crystal	space group	theory	formation energy [eV atom⁻¹]	experimental value
AgVOF4	P21/c	optB88-vdW	-2.41	-
WCo2B4	Immm	r2SCAN meta-GGA	-0.28	-
SmCu2Si2	I4/mmm	r2SCAN meta-GGA	-0.64	-
Gd5Bi3	P63/mcm	r2SCAN meta-GGA	-0.88	-
AgClF	P21/c	HSE06 hybrid DFT	-0.75	-
PdSnSe2	Imma	r²SCAN+rVV10	-0.35	-
TiSe5	Cmcm	r²SCAN+D4	-0.65	-
Ga2Te2S	Cc	r²SCAN+rVV10	-0.51	-
Mg4MnTe5	I-4	r²SCAN+rVV10	-0.93	-
zincblende aluminum nitride	-	r2SCAN meta-GGA	-1.62	AlN (P63mc): formation enthalpy -318 kJ/mol (298.15 K)
chalcopyrite ZnGeSb2	-	HSEsol	-0.04	-
Mn7Pd9	I4/mmm	r2SCAN meta-GGA	-0.52	-